Calculated properties

Within B2GP-PLYP-D3(BJ)//ωB97X-D3(BJ), the gas-phase dissociation IrBr(CO)3 → IrBr(CO)2 + CO (remark: not checked against measurements) is found to have a bond dissociation energy at 0 K of 1.57 eV.
Within CCSD(T)//ωB97X-D3(BJ), O atom loss from gaseous SO$_{2}$Cl to form SOCl (remark: not checked against measurements) is found to have a bond dissociation energy at 0 K of 3.59 eV.
An O atom (bonded to 1 Ga and 3 Zn; 2.56 Å from the defect) at interstitial H (charge -1; as H on metal; nearest metals Zn at 1.7 Å, Zn at 1.9 Å, Zn at 2.3 Å, Zn at 2.8 Å and Zn at 3.0 Å) in amorphous Ga-Zn oxide (Ga:Zn = 1:1) was studied in DFT (r2SCAN) (remark: such values missed their lab check; a learned potential made the glass; usually not the lowest form at this charge; includes a lasting rearrangement of the glass), where its quadrupole coupling C_Q of ¹⁷O equals 2.27 MHz and its field-gradient asymmetry η equals 0.86.
Within DFT (r2SCAN), an O atom (bonded to 1 In and 3 Zn; 3.26 Å from the defect) at an O vacancy holding one H (charge -1; as H on metal; the missing O was bonded to 1 In, 1 Ga and 2 Zn; nearest metals In at 1.7 Å, In at 2.1 Å, Zn at 2.2 Å, Ga at 2.7 Å and Zn at 3.2 Å) in non-crystalline In–Ga–Zn oxide with [In]:[Ga]:[Zn] = 1:1:2 (remark: not checked against measurements; a learned potential made the glass; metals trap two of the electrons, and in HSE06 such forms are almost never as stable as charge +1; includes a lasting rearrangement of the glass; without the cell's charged background, about 0.2 eV higher per unit of positive charge; with the core hole its sign may differ) is found to have an initial-state O 1s binding-energy shift (relative to its element's mean in the defect-free film) of -0.05 eV and an initial-state O 1s binding-energy shift (relative to the same atom without the defect) of 0.09 eV.
cleavage of oxygen from surface-bound CO$_{2}$, with CO and O both staying adsorbed, on Mo$_{3}$Si(110) terminated by silicon was studied in rev-vdW-DF2 (remark: not checked against measurements), where its reaction energy (each species adsorbed separately) equals -1.14 eV.
TaCl$_{5}$ on the pristine trigonal α-quartz SiO$_{2}$ (0001) surface closed by siloxane bridges (molecularly adsorbed at 0.70 per nm²) was studied in r2SCAN+rVV10, where its shortest nonbonded distance from adsorbate Ta to surface O equals 3.38 Å and its largest change in Ta-Cl bond length on adsorption equals -0.035 Å.
Within r2SCAN-D4/SMD//B3LYP-D4, the aqueous cleavage of the Si-N bond of Si(NH2)2(OH)-NHSiH3 (a cluster model of silicon nitride) by H2O2 (keeping its O-O bond) (microsolvated by 3 extra waters, 1 mol/L etchant, associative route) (remark: this method missed its lab check; ωB97M-V's Si-N barriers are far below those from measured etch rates) is found to have a Gibbs energy barrier at 25 °C (largest rise from the reactants or any minimum reached first) of 52.8 kJ/mol and a log10 of the Eyring rate per bond in s⁻¹ (25 °C, 1 mol/L of etchant) of 3.5.
Within ωB97M-V//ωB97X-D3(BJ), the gas-phase dissociation CuCp(CO)⁻ → Cu(CO)⁻ (as loosely held pieces) + Cp (remark: not checked against measurements; a ground state's spin is unsure; the ion is at best metastable) is found to have a dissociation energy at 0 K of 2.85 eV.
The etch step (*N)2(*NH)TiF + H2O(g) → (*N)2TiF(OH)···*NH2 (H2O adding across the Ti-N back bond (to *NH); Ti in place of the reacting Si atom) on (0001)-oriented β-Si$_{3}$N$_{4}$ covered by NH$_{2}$ and NH species at respective areal densities of 6.0 and 6.0 per nm² (1.50 nm² supercell) was studied in RPBE//r2SCAN+rVV10 (remark: r2SCAN+rVV10 missed its lab check on barriers), where its activation barrier (from the adsorbed state) equals 1.17 eV, its transition-state energy (relative to the separated reactants) equals 0.91 eV and its reverse barrier equals 0.63 eV.
Within r2SCAN+rVV10, a ferroelectric Pca2_1 Hf$_{0.5}$Zr$_{0.5}$O$_{2}$(001) film sandwiched between O-terminated RuO$_{2}$(100) electrodes under short-circuit conditions (8 cation planes thick, ordered alloy, rutile RuO2 strained to fit the film, abrupt single-domain model, polarization counted from cubic fluorite, polarized from bottom to top, with one O moved from the film's outermost layer into the electrode at the bottom interface, one per 79 Å², neutral cell, planes counted from the interface that the polarization points away from) (remark: not checked against measurements; the film became distorted at an interface) is found to have a defect-induced band shift relative to the Fermi level in cation plane 7 of -0.15 eV and a defect-induced band shift relative to the Fermi level in cation plane 8 of -0.07 eV.
Within hybrid DFT (HSE06), the $\mathrm{V_{Al}}$–$\mathrm{Y_{Al}}$ center in 2H-AlN (net spin moment: 2 μB for charge +1, 3 μB for charge 0, metastable defect configuration for charge 0) (remark: the same atoms are lower as another defect; a lower electronic state was found; such values missed their lab check) is found to have a relaxation energy (charge +1, from the geometry of charge 0) of 1.21 eV, a Huang Rhys factor (charge +1, from the geometry of charge 0) of 26, an effective phonon energy (charge +1, along the +1/0 configuration coordinate) of 42 meV, a relaxation energy (charge 0, from the geometry of charge +1) of 1.17 eV, a Huang Rhys factor (charge 0, from the geometry of charge +1) of 24 and an effective phonon energy (charge 0, along the +1/0 configuration coordinate) of 44 meV.
Within scalar-relativistic r2SCAN, an isolated pair of neutral Al and Cu atoms (lowest electronic state found, positive if the Cu end is positive) is found to have a dipole moment (0.2 Å apart) of -5.86 D, a dipole moment (0.25 Å apart) of -4.07 D, a dipole moment (0.3 Å apart) of -3.72 D, a dipole moment (0.35 Å apart) of -2.53 D, a dipole moment (0.4 Å apart) of 0.18 D and a dipole moment (0.45 Å apart) of 0.73 D.
Within optB88-vdW//rev-vdW-DF2, the formation of CHCHCH* and C2* from CHCHCHCC* on the Si-terminated (111) face of CoSi$_{2}$ precoated with silicon at 16.1 at./nm² (1.12 nm² surface supercell) (remark: the same calculation in rev-vdW-DF2 missed its lab check on clean surfaces' barriers; the surface itself rearranges; the products may have a lower form, or attract) is found to have a reverse activation barrier from the separately adsorbed products of 0.22 eV.
atomic I adsorbed on Sc/Si-terminated ScSi(010) (axes c < a < b) was studied in rev-vdW-DF2 (remark: the program warned about an electronic state), where its zero-point energy change on adsorption equals 0.01 eV, its net Bader charge on the adsorbate equals -0.71 e, its work function change on adsorption (one adsorbate per 1.16 nm²) equals 0.64 eV and its highest harmonic wavenumber of the adsorbate equals 96 cm-1.
the HF-promoted aqueous hydrolysis of SiCl$_{3}$-Cl at the Si-Cl bond (microsolvated by 3 extra waters, 1 mol/L etchant, associative route) was studied in DLPNO-CCSD(T)/CBS//B3LYP-D4 plus ωB97M-V/SMD solvation (remark: this method missed its lab check), where its Gibbs energy of the reactant complex relative to the separated reactants (25 °C) equals 38.0 kJ/mol, its Gibbs energy of the first transition state relative to the separated reactants (Si-F forms and H transfer, 25 °C) equals 64.5 kJ/mol, its Gibbs energy of the first intermediate relative to the separated reactants (adduct, 25 °C) equals 9.2 kJ/mol, its Gibbs energy of the second transition state relative to the separated reactants (Si-O forms, 25 °C) equals 27.3 kJ/mol, its Gibbs energy of the second intermediate relative to the separated reactants (adduct, 25 °C) equals 9.9 kJ/mol and its Gibbs energy of the third transition state relative to the separated reactants (Si-F breaks and 2 H transfers, 25 °C) equals 68.9 kJ/mol.
the reaction Rh(cod)* → Rh* + cod* on Rh(211) (cod: 1,5-cyclooctadiene) was studied in RPBE//rev-vdW-DF2 (remark: DFT didn't follow the whole path), where its activation barrier from the adsorbed reactant equals 1.62 eV.
A C atom (bonded to H and 2 C, and to Zn of the surface) of intact adsorbed MgCp2 on clean amorphous InGaZnO$_{4}$ (adsorbed at a surface density of 0.86 × 10¹⁴ per cm²) was studied in HSE06 ΔSCF on r2SCAN+rVV10 geometries (remark: its lab check passed, but had no case like this; one small patch, and a learned potential made the glass; partly dissociated, with a bond stretched by over 18%; at best metastable, as a reacted form is lower), where its core-level C 1s binding energy (from the vacuum level of the adsorbate-free surface, calibrated to one measured line) equals 289.93 eV.
Within DFT-PBEsol, wurtzite ZnO doped with 66.7% Mg on the cation sites ((0001) thin film under -3% biaxial strain, one quasirandom Mg$_{32}$Zn$_{16}$O$_{48}$ supercell) (remark: not checked against measurements) is found to have a static permittivity perpendicular to c (at fixed strain) of 6.45 and a static permittivity along c (at fixed strain) of 7.16.
a polar Pca2_1 Hf$_{0.5}$Zr$_{0.5}$O$_{2}$(001) slab between the (110) faces of two molybdenum electrodes shorted together (8 cation planes thick, ordered alloy, bcc Mo strained to fit the film, abrupt single-domain model, polarization counted from cubic fluorite, with 1/2 O removed for each outermost cation at its top interface) was studied in PBEsol on r2SCAN+rVV10 geometries (remark: not checked against measurements; such voltages were far off in lab checks, mostly with the wrong sign), where its built-in voltage (top electron barrier minus bottom, at zero displacement field) equals -0.27 V.
Within DFT-PBEsol, the [011] step on the (100) surface of TiN in Fm-3m ((7 -1 1) vicinal, 10.4 Å terraces, step height 1 layer, no reconstruction, minimum-energy edge termination (PBEsol, midpoint μ), min. CN = 3 at N, N excess 0.5 atoms/period vs bulk + terraces, mean of Ti sites with CN = 5 (r$_{cut}$ = 2.53 Å)) is found to have an outward displacement from the bulk site (normal to the vicinal surface) of -0.13 Å, a mean change in its bond lengths from the bulk of -2.6 % and a centre of its occupied d states (relative to the Fermi level) of -3.66 eV.
Within ωB97M-V//ωB97X-D3(BJ), gaseous ZnCl(OtBu) (name: (tert-butoxo)chlorozinc) is found to have a O 2p share of the orbital emptied by vertical ionization of 71 %, a C 2p share of the orbital emptied by vertical ionization of 18 % and a root-mean-square radius of the orbital emptied by vertical ionization of 1.5 Å.
amorphous solid W$_{54}$Si$_{36}$N$_{10}$ (static configuration from a melt quench) was studied in r2SCAN + Kubo-Greenwood on PBEsol geometries (remark: this method missed its lab check on glasses; a learned potential made the glass), where its residual resistivity equals 205 μΩ cm.
the reaction MoO2(NH)Cl2* → MoO2(NH)Cl* + Cl* on Mo/N-terminated β-Mo2N(001) was studied in harmonic transition-state theory on optB88-vdW//rev-vdW-DF2 (remark: the same calculation in rev-vdW-DF2 missed its lab check on barriers; the program warned about an electronic state), where its log10 of the backward rate constant in s⁻¹ (300 °C, per site at unit coverages) equals 2.5.
Within harmonic transition-state theory on RPBE//rev-vdW-DF2, the reaction cymene* → cyclo[C(C(CH3)2)CHCHC(CH3)CHCH]* + H* on Ru(0001) (cymene: p-cymene) is found to have a log10 of the forward rate constant in s⁻¹ (200 °C) of 11.1, a log10 of the forward rate constant in s⁻¹ (300 °C) of 11.4, a log10 of the forward rate constant in s⁻¹ (400 °C) of 11.7, a log10 of the backward rate constant in s⁻¹ (300 °C, per site at unit coverages) of 7.5 and a log10 of the reaction probability per collision from the gas (300 °C) of -6.7.
the gas-phase dissociative ionization e⁻ + In(allyl)Me → InMe + allyl⁺ + 2 e⁻ was studied in CCSD(T)//ωB97X-D3(BJ) (remark: not checked against measurements), where its thermochemical threshold energy at 0 K equals 8.60 eV.
Within DFT-PBEsol, bcc W asymmetric Σ27 35.4° (1 -4 1)/(-11 -4 5) grain boundary with interstitial O (ML-potential energy ranking 3 of 88 (1 = lowest energy), solute loading 0.78 atoms per nm²) (remark: not checked against measurements) is found to have a segregation energy from its most stable site in bulk W (negative if bound) of -3.17 eV.
An In atom (neighbours O at 2.04, 2.11, 2.13, 2.14 and 2.44 Å; nearest metal Zn at 3.06 Å; 2.52 Å from the defect) at an O vacancy (charge +1; the missing O was bonded to 2 In and 2 Zn; nearest metals In at 2.0 Å, Zn at 2.4 Å, In at 2.5 Å, Zn at 2.7 Å and Zn at 2.8 Å) in amorphous In-Zn oxide (In:Zn = 1:3) was studied in LAK on r2SCAN geometries (remark: a learned potential made the glass; it may ionize in a larger cell; this form is never the stable one in HSE06), where its net s spin on the atom (in its PAW sphere) equals 0.005 electrons, its net p spin on the atom (in its PAW sphere) equals 0.001 electrons and its net d spin on the atom (in its PAW sphere) equals 0.002 electrons.
Within DFT-PBEsol, a $\mathrm{Cl_{i}}$ center in Al$_{3}$Pd$_{2}$ in P-3m1 (remark: not checked against measurements; a host atom left its site as it relaxed) is found to have a formation energy relative to that of Cl's most stable site (extreme Pd-rich limit, where a native defect costs no energy) of 0.00 eV, a formation energy relative to that of Cl's most stable site (extreme Al-rich limit, where a native defect costs no energy) of 0.81 eV and a formation energy relative to that of Cl's most stable site (chemical potentials midway between their two extremes) of 0.35 eV.
Within binary-encounter-Bethe (BEB) theory on Hartree-Fock orbitals with an ωB97M-V threshold, gaseous InF2 (name: indium difluoride) (remark: not checked against measurements) is found to have an electron-impact ionization rate coefficient (Maxwellian electrons, kT = 2 eV) of 6.4e-17 m³/s, an electron-impact ionization rate coefficient (Maxwellian electrons, kT = 3 eV) of 5.7e-16 m³/s, an electron-impact ionization rate coefficient (Maxwellian electrons, kT = 5 eV) of 4.2e-15 m³/s and an electron-impact ionization rate coefficient (Maxwellian electrons, kT = 10 eV) of 2.7e-14 m³/s.
Within ωB97M(2)//PBE0-D3(BJ), the gas-phase reaction BiH2(NEtMe) → BiH + HNEtMe (remark: not checked against measurements; spin-orbit coupling is treated only roughly) is found to have a reaction enthalpy at 298 K of -18.0 kJ/mol.
Within B2GP-PLYP-D3(BJ)//ωB97X-D3(BJ), the gas-phase ion-pair formation e⁻ + HfCl(OEt) → Hf(OEt)⁺ + Cl⁻ + e⁻ (remark: not checked against measurements; the spin-orbit correction may lower a closed shell slightly too much) is found to have a thermochemical threshold energy at 0 K of 7.72 eV.
H$_{2}$SO$_{4}$-mediated Zr–O bond scission in the ZrO$_{2}$ model cluster Zr(OH)$_{3}$-OZr(OH)$_{3}$ in water (pathway with the new ligand coordinating to the metal first, 3 additional explicit waters, preformed etchant complex at 1 mol/L) was studied in ωB97M-V/SMD//B3LYP-D4 (remark: this method missed its lab check; the metal has fewer neighbors than in many solids, so may react far more easily than its film; the metal may hold too few waters; ωB97M-V's barriers on metals are below measured ones; forms with a further bridge, which can be much lower, were left out), where its Gibbs energy barrier at 25 °C (largest rise from the reactants or any minimum reached first) equals 51.0 kJ/mol and its log10 of the Eyring rate per bond in s⁻¹ (25 °C, 1 mol/L of preassociated etchant) equals 3.9.